Mg3Au4Zn2 in C2/m; DFT (r2SCAN); C11 105 GPa; C12 102 GPa; C13 59.6 GPa; C22 122 GPa; C23 81.3 GPa; C33 137 GPa
RbFeCr2O8 in Pnma; r2SCAN+U; C44 21.4 GPa; C55 27.1 GPa; C66 17.6 GPa
Sn(NH3)2F4 in P21/c; r2SCAN+rVV10; C11 48.5 GPa; C12 11.7 GPa; C13 30.9 GPa; C22 33.7 GPa; C23 18.2 GPa; C33 84.0 GPa
C16H26Co2O4P2 in P-1; r2SCAN+rVV10; C24 0.9 GPa; C25 -0.8 GPa; C26 0.6 GPa; C34 1.1 GPa; C35 -3.0 GPa; C36 -0.8 GPa
Lu6WO12 in R-3; DFT (r2SCAN); C11 259 GPa; C12 133 GPa; C13 103 GPa; C33 296 GPa; C44 84.7 GPa; C14 -11.4 GPa
WMo15 in Cmmm; DFT (r2SCAN); C11 502 GPa; C12 163 GPa; C13 163 GPa; C22 444 GPa; C23 222 GPa; C33 440 GPa
Ca2AgCuF8 in P-1; DFT (r2SCAN); C45 -5.8 GPa; C46 0.2 GPa; C56 -4.7 GPa
Bi4Te5Se in C2/m; r2SCAN+rVV10; C44 23.5 GPa; C55 15.3 GPa; C66 18.0 GPa; C15 0.3 GPa; C25 -8.1 GPa; C35 -9.1 GPa
La3Ag4In2 in C2/m; DFT (r2SCAN); C46 -9.1 GPa
GdTa3O9 in C2/m; DFT (r2SCAN); C46 -12.1 GPa
monoclinic Na3YCl6 in P21/c; r2SCAN+rVV10; C44 10.9 GPa; C55 9.2 GPa; C66 15.2 GPa; C15 -1.0 GPa; C25 0.1 GPa; C35 3.4 GPa
BaMnS3 in C2/c; DFT (r2SCAN); C11 83.6 GPa; C12 30.2 GPa; C13 23.2 GPa; C22 87.1 GPa; C23 23.2 GPa; C33 113 GPa
SrLaAgTe3 in P21/m; r2SCAN+rVV10; C44 15.9 GPa; C55 14.9 GPa; C66 31.5 GPa; C15 -2.9 GPa; C25 -0.9 GPa; C35 -1.5 GPa
AuCrO4 in P21/m; r2SCAN+U; C44 15.7 GPa; C55 12.8 GPa; C66 30.8 GPa; C15 1.4 GPa; C25 8.4 GPa; C35 11.0 GPa
SrGaNbO5 in C2/c; DFT (r2SCAN); C44 34.4 GPa; C55 90.2 GPa; C66 48.7 GPa; C15 57.4 GPa; C25 11.5 GPa; C35 -16.9 GPa
TaNiRu in Cm; DFT (r2SCAN); C46 12.1 GPa
ScPSe2S2 in P-1; r2SCAN+rVV10; C45 2.8 GPa; C46 -1.7 GPa; C56 1.2 GPa
Cr2IrN in R3m; DFT (r2SCAN); C11 434 GPa; C12 97.0 GPa; C13 127 GPa; C33 510 GPa; C44 135 GPa; C14 -10.8 GPa
CaLa2N in R3m; r2SCAN+rVV10; C11 75.7 GPa; C12 29.2 GPa; C13 14.5 GPa; C33 74.0 GPa; C44 7.5 GPa; C14 -1.9 GPa
Sr2ZnGa in P21/m; DFT (r2SCAN); C44 22.7 GPa; C55 10.4 GPa; C66 16.7 GPa; C15 7.4 GPa; C25 4.1 GPa; C35 -9.9 GPa
Ca2BiZrO6 in R3; DFT (r2SCAN); C11 238 GPa; C12 112 GPa; C13 86.8 GPa; C33 157 GPa; C44 61.3 GPa; C14 1.3 GPa
Ba5ZrN4F2 in Amm2; DFT (r2SCAN); C11 93.0 GPa; C12 45.4 GPa; C13 37.5 GPa; C22 77.1 GPa; C23 40.1 GPa; C33 117 GPa
Mn2Pd8Te in C2/m; DFT (r2SCAN); C46 -6.8 GPa
Ag3SnF7 in Cm; DFT (r2SCAN); C46 2.0 GPa